At the r²SCAN level, substitutional palladium (Pd_Pt) in face-centered cubic platinum (1 of 27 replaced) shows a mean density of states in a window of roughly ±0.4 eV centred on E_F of 1.486 states/eV per atom. At the GGA-PBEsol level, TaW3S8 (space group Pmm2) shows a mean density of states in a window of roughly ±0.4 eV centred on E_F of 0.212 states/eV per atom. According to SCAN, ordered Hf0.75Zr0.25N (space group Pm-3m) has a mean density of states in a window of roughly ±0.4 eV centred on E_F of 0.293 states/eV per atom. According to GGA-PBEsol, a neutral missing carbon atom (v_C) (site 3 of 4) in MoSi3C4 (space group P3m1) (32 atoms per supercell) has a mean density of states in a window of roughly ±0.4 eV centred on E_F of 0.273 states/eV per atom. At the GGA-PBEsol level, gallium replacing silicon (Ga_Si) (site 2 of 3) in ordered PtGe0.25Si0.75 (space group Pm) (1 of 12 replaced) shows a mean density of states in a window of roughly ±0.4 eV centred on E_F of 0.246 states/eV per atom. At the GGA-PBEsol level, body-centered cubic sodium (remark: doubtful) shows a mean density of states in a window of roughly ±0.4 eV centred on E_F of 0.507 states/eV per atom. According to r²SCAN+D4, a neutral missing cadmium atom (v_Cd) in cadmium oxide (CdO) (space group Fm-3m) (32 atoms per supercell) (remark: doubtful: the average over energy may be far from the value at the Fermi level itself, and can even change the other way) has a mean density of states in a window of roughly ±0.4 eV centred on E_F of 0.327 states/eV per atom. According to GGA-PBEsol, Mg3Li2Au (space group P-3m1) has a mean density of states in a window of roughly ±0.4 eV centred on E_F of 0.338 states/eV per atom. At the GGA-PBEsol level, gold replacing copper (Au_Cu) in Cu3Sn (space group P63/mmc) (1 of 18 replaced) shows a mean density of states in a window of roughly ±0.4 eV centred on E_F of 0.259 states/eV per atom. According to WC, delafossite PdCoO2 (space group R-3m) has a mean density of states in a window of roughly ±0.4 eV centred on E_F of 0.299 states/eV per atom. At the PBE+D4 level, a neutral interstitial hydrogen atom (H_i) in calcium diazenide (CaN2) (space group I4/mmm) (24 atoms per supercell) shows a mean density of states in a window of roughly ±0.4 eV centred on E_F of 0.447 states/eV per atom. According to DFT-LDA, ZrSSe (space group P-6m2) has a mean density of states in a window of roughly ±0.4 eV centred on E_F of 0.327 states/eV per atom. According to optB88-vdW, a neutral missing molybdenum atom (v_Mo) (site 2 of 2) in ordered W0.5Mo0.5N (space group P3m1) (32 atoms per supercell) has a mean density of states in a window of roughly ±0.4 eV centred on E_F of 0.372 states/eV per atom. At the DFT-LDA level, TaNb3CN3 (space group P4mm) shows a mean density of states in a window of roughly ±0.4 eV centred on E_F of 0.407 states/eV per atom. According to r²SCAN+D3(BJ), a neutral missing silver atom (v_Ag) (site 1 of 2) in Ag6InSn (space group P4/mmm) (32 atoms per supercell) has a mean density of states in a window of roughly ±0.4 eV centred on E_F of 0.327 states/eV per atom. At the GGA-PBE level, niobium replacing tantalum (Nb_Ta) in TiWTaC3 (space group I4mm) (1 of 5 replaced) shows a mean density of states in a window of roughly ±0.4 eV centred on E_F of 0.334 states/eV per atom.